First-principles data

With r2SCAN, we obtain for Ag1 Ni4 Pd4 (I4/mmm) (remark: the magnetic order is undecided) a largest atomic moment of 0.92 μB, a magnetisation of 0.39 T, a size of the spin polarisation at Fermi level of 43 % and a lead of parallel spins over the best other order of 0.0 meV per magnetic atom.